Simulation summary

compound & case & theory & remark & result \\
\hline
Mo(NMe2)4 adsorbed on bare TiN(100) & molecular adsorbate, areal density 0.86 nm⁻² & rev-vdW-DF2 & - & shortest Mo(adsorbate)-Ti(surface) bond length 2.67 Å \\
MoCl5 adsorbed on bare C54-TiSi2(001) & coverage 0.64 per nm², intact & r2SCAN+rVV10 & the thin slab distorts; the surface is metastable, as it has a lower form; at best metastable, as a reacted form is lower in r2SCAN+rVV10 & shortest Mo(adsorbate)-Ti(surface) bond length 3.11 Å; shortest Cl(adsorbate)-Ti(surface) bond length 2.34 Å; shortest Mo(adsorbate)-Si(surface) bond length 2.50 Å; largest change in Mo-Cl bond length on adsorption 0.352 Å \\